DFT results

1. Ta5Si3N (space group P63/mcm), neutral vacancy on the Ta sublattice (8-fold site), calculated in a cell of 36 atoms: r²SCAN+SOC electronic DOS in a window of about ±0.4 eV centered on the Fermi energy 0.371 states/eV per atom
2. Ti2Rh (space group I4/mmm), Ga atom occupying a Rh lattice site, 1-in-9 replacement: DFT-r2SCAN electronic DOS in a window of about ±0.4 eV centered on the Fermi energy 0.593 states/eV per atom
3. SnGe3Si10 (space group R3m), In atom occupying a Ge lattice site (site 2 of 3), 1-in-9 replacement: SOGGA electronic DOS in a window of about ±0.4 eV centered on the Fermi energy 0.095 states/eV per atom
4. Nb3GaC2 (space group P63/mmc), Zn substituting for Ga, 1 in 8: DFT-HSE06 (remark: doubtful: the cell isn't fully relaxed) electronic DOS in a window of about ±0.4 eV centered on the Fermi energy 0.233 states/eV per atom
5. AgAu2InSb2 (space group P-4m2): GAM electronic DOS in a window of about ±0.4 eV centered on the Fermi energy 0.371 states/eV per atom
6. Y3ScIn4 (space group P4/mmm), neutral vacancy on the In sublattice (8-fold site), calculated in a cell of 32 atoms: rMS-RPBEl electronic DOS in a window of about ±0.4 eV centered on the Fermi energy 0.664 states/eV per atom
7. Ag2Zn7 (space group P-31m), Cd atom occupying an Ag lattice site, 1-in-6 replacement: EV93 electronic DOS in a window of about ±0.4 eV centered on the Fermi energy 0.308 states/eV per atom
8. HfCuSn (space group I4/mmm), Sb atom occupying a Sn lattice site, 1-in-10 replacement: DFT-r2SCAN electronic DOS in a window of about ±0.4 eV centered on the Fermi energy 0.321 states/eV per atom
9. Ti5Ga2C3 (space group R-3m): DFT (LDA) electronic DOS in a window of about ±0.4 eV centered on the Fermi energy 0.350 states/eV per atom
10. MnNiZn6 (space group P4/mmm): DFT-r2SCAN electronic DOS in a window of about ±0.4 eV centered on the Fermi energy 0.326 states/eV per atom, degree of spin polarisation around EF -8.08 %, maximum local spin moment 3.606 μB
11. IrPtSn4 (space group P4/mmm), Ni atom occupying an Ir lattice site, 1-in-4 replacement: DFT-PBEsol electronic DOS in a window of about ±0.4 eV centered on the Fermi energy 0.324 states/eV per atom
12. Zr5TiN6 (space group P-3m1), neutral vacancy on the N sublattice (site 1 of 3), calculated in a cell of 36 atoms: DFT (LDA) electronic DOS in a window of about ±0.4 eV centered on the Fermi energy 0.361 states/eV per atom
13. Ag3Cu7 (space group R-3m): r²SCAN+SOC electronic DOS in a window of about ±0.4 eV centered on the Fermi energy 0.278 states/eV per atom
14. Sr2TiOsO6 (space group Fm-3m), neutral O vacancy, 40-atom cell: r²SCAN+D3(BJ) electronic DOS in a window of about ±0.4 eV centered on the Fermi energy 0.499 states/eV per atom
15. Nb6RuAu (space group Pm-3), Li atom occupying an Au lattice site, 1-in-4 replacement: r²SCAN+SOC electronic DOS in a window of about ±0.4 eV centered on the Fermi energy 0.750 states/eV per atom
16. Mg5Pd4Sn (space group P4/mmm): DFT-PBEsol electronic DOS in a window of about ±0.4 eV centered on the Fermi energy 0.306 states/eV per atom
17. Hf2Fe12P7 (space group P-6), Ta atom occupying a Hf lattice site (18-fold site), 1-in-4 replacement: DFT-PBEsol electronic DOS in a window of about ±0.4 eV centered on the Fermi energy 0.762 states/eV per atom, degree of spin polarisation around EF 5.03 %, net spin magnetic moment per cell 2.512 μB, maximum local spin moment 0.724 μB
18. PdAu2In (space group P4/mmm), neutral vacancy on the Pd sublattice, calculated in a cell of 32 atoms: r²SCAN+SOC electronic DOS in a window of about ±0.4 eV centered on the Fermi energy 0.371 states/eV per atom
19. InAl5N3P3 (space group P3m1), Ge atom occupying a P lattice site (next to 3 Al and 1 In), 1-in-12 replacement: DFT-HSE06 electronic DOS in a window of about ±0.4 eV centered on the Fermi energy 0.067 states/eV per atom
20. ZrNbCo4 (space group F-43m), neutral Co vacancy, 24-atom cell: DFT-HSE06 electronic DOS in a window of about ±0.4 eV centered on the Fermi energy 0.613 states/eV per atom, degree of spin polarisation around EF 19.52 %, net spin magnetic moment per cell 23.9 μB, maximum local spin moment 2.076 μB
21. MgAl11N8As4 (space group P3m1), mid pair: DFT-PBEsol electronic DOS in a window of about ±0.4 eV centered on the Fermi energy 0.134 states/eV per atom, pair interaction energy (negative = attractive) 0.451 eV
22. AgCu2 (space group Fd-3m), In substituting for Ag, 1 in 8: rMS-RPBEl electronic DOS in a window of about ±0.4 eV centered on the Fermi energy 0.327 states/eV per atom
23. Y4PtSe2S (space group P2/m): DFT-HSE06 electronic DOS in a window of about ±0.4 eV centered on the Fermi energy 0.454 states/eV per atom
24. Ir5GaAl4 (space group P4/mmm), neutral Ir vacancy (site 2 of 3), 40-atom cell: DFT-PBEsol electronic DOS in a window of about ±0.4 eV centered on the Fermi energy 0.250 states/eV per atom